short-circuited Pt(111)/Hf0.5Zr0.5O2(111)/Pt(111) capacitor with the film in the ferroelectric Pca2_1 phase, 6 cation planes thick, ordered alloy, fcc Pt strained to fit the film, abrupt single-domain model, polarization counted from cubic fluorite, with 1 O added for each outermost cation at its top interface, polarized away from the top interface by r2SCAN+rVV10 (remark: not checked against measurements; an electrode reconstructed; an energy is sensitive to the k-mesh; an electrode reconstructed in the reference capacitor; includes any change in the interface's reconstruction) => uncorrected reaction energy for adding oxygen to the stoichiometric interface from O2 at 0 K -0.65 eV per O added
short-circuited RuO2(100)/Hf0.5Zr0.5O2(001)/RuO2(100) capacitor with a polar Pca2_1 film and O-terminated electrodes, 8 cation planes thick, ordered alloy, rutile RuO2 strained to fit the film, abrupt single-domain model, polarization counted from cubic fluorite, with 1 O added for each outermost cation at its top interface, polarized away from the top interface by PBEsol on r2SCAN+rVV10 geometries (remark: not checked against measurements; an energy is sensitive to spin; the reference film became distorted at an interface; includes any change in the interface's reconstruction) => uncorrected reaction energy for adding oxygen to the stoichiometric interface from O2 at 0 K 0.51 eV per O added
zero-bias MIM junction of FE HfO2(001) (Pca2_1) with Mo(110) on both sides, 8 cation planes thick, bcc Mo strained to fit the film, abrupt single-domain model, polarization counted from cubic fluorite, with 1/2 O added for each outermost cation at its top interface, polarized away from the top interface by r2SCAN+rVV10 (remark: not checked against measurements; includes any change in the interface's reconstruction) => uncorrected reaction energy for adding oxygen to the stoichiometric interface from O2 at 0 K -4.36 eV per O added